Calculated properties

formula	case	method	remark	E<sub>B</sub>(Rh 3d5/2) (E<sub>F</sub> = 0, calibrated to one experimental line) [eV]	E<sub>B</sub>(Rh 3d5/2) − E<sub>B</sub>(substrate Rh 3d5/2) [eV]
bare Rh(111)	surface Rh atom (bonded to 9 Rh, and to Cl of the adsorbate; 0.1 Å above the adsorbate-free surface's top heavy atom) beside intact adsorbed HfCl4, coverage 1.01 per nm²	RPBE ΔSCF on r2SCAN+rVV10 geometries	its lab check passed, but had no case like this	307.00	-0.22